Simulation summary

When Pd replacing Hf in monoclinic hafnia (charge +2, spin 1, about C1 symmetry, nucleus: O with 3 Hf at 2.16 to 2.22 Å, 2.61 Å from the atom with the most spin) is calculated with DD-PBE0 on HSE06 geometries, the isotropic hyperfine parameter a for ¹⁷O is -22.9 MHz, the anisotropic part b of the ¹⁷O hyperfine interaction (A∥ = a_iso + 2b) is -59.4 MHz, the e²qQ/h for ¹⁷O is -12.8 MHz and the site spin magnetisation (Voronoi-cell integration) is 0.769 electrons. We ran r2SCAN on HSE06 geometries on Co replacing Al in corundum (aluminum oxide) (charge -1, spin 3/2, about C3 symmetry, nucleus: O with 3 Al at 1.81 to 1.93 Å and 1 Co at 2.14 Å, 2.14 Å from the atom with the most spin, mean of 3 alike) (remark: in a test radical the isotropic part was over 25% off the all-electron value) and found that its isotropic hyperfine parameter a for ¹⁷O is -13.3 MHz and its anisotropic part b of the ¹⁷O hyperfine interaction (A∥ = a_iso + 2b) is -3.23 MHz. When the complex formed by Ga replacing Zr and N replacing O in monoclinic zirconium dioxide in No. 14 (charge -1, spin 1/2, on the O site with 3 Zr at a mean 2.09 Å, about C1 symmetry, nucleus: O with 3 Zr at 2.04 to 2.17 Å, 2.96 Å from the atom with the most spin) is calculated with HSE06 hybrid DFT (remark: this charge is never the stable one), the isotropic hyperfine parameter a for ¹⁷O is -5.22 MHz, the anisotropic part b of the ¹⁷O hyperfine interaction (A∥ = a_iso + 2b) is -3.61 MHz, the e²qQ/h for ¹⁷O is -0.62 MHz, the asymmetry parameter η is 0.48, the site spin magnetisation (Voronoi-cell integration) is 0.022 electrons and the site-projected net spin of s character (PAW sphere) is 0.001 electrons.